r²SCAN+D3(BJ) predicts that an ultrathin sheet of alpha-ZrNCl (1-layer-thick film) has an electron effective mass m* of 0.37 mₑ.

r2SCAN predicts that a (010) slab of Au$_{6}$Ag$_{5}$Ge (space group #12) (4.3 Å thick film) has a D(E) averaged from about 0.2 eV below to about 0.2 eV above E$_{F}$ of 0.377 states/eV per atom.

HSE06 gives a film, in (110) orientation, of MgZr$_{2}$Pt (ca. 12 Å thick) a work function Φ of 3.9 eV.

r²SCAN+D3(BJ)+SOC gives a $\mathrm{Ba_{Rb}}$ center in RbF$_{2}$ (space group #139) (1 out of 8) a D(E) averaged from about 0.4 eV below to about 0.4 eV above E$_{F}$ of 0.839 states/eV per atom.

r2SCAN gives CuPdAu$_{7}$ (space group #149) a formation energy per atom of 0.0 eV atom⁻¹.

r2SCAN predicts that Fe2Co4InGa (space group P4/mmm) has a net magnetic moment μ of 1.3 μB per atom.

HSE06 predicts that a $\mathrm{v_{Al}}^{0}$ center (site 7 of 7) in ordered Ga$_{0.125}$Al$_{0.875}$P$_{0.375}$As$_{0.625}$ (space group #6) (32-atom supercell) has a calculated maximum bandgap in the neighbourhood of the Fermi energy of 1.414 eV and a calculated occupied-unoccupied gap of 0.000 eV.

r2SCAN predicts that a $\mathrm{Ga_{Si}}$ center in CuInSiSe$_{4}$ (space group #82) (1 out of 5) has an energy of substitution of 0.2 eV.

PBEsol gives KAcCl$_{4}$ (space group #227) a formation energy per atom of -2.3 eV atom⁻¹.

HISS predicts that a sheet of W2S3Te (space group C2/m) (2 layers) has an electron affinity χ of 3.2 eV.

PBEsol gives ZrTa$_{2}$SiC$_{4}$ (space group #156) a mean atomic volume of 13 Å3/atom.

r2SCAN gives Ta substituting for Mo in MoAgCl6 (space group R-3) (1 in 4) an energy of substitution of -3.3 eV.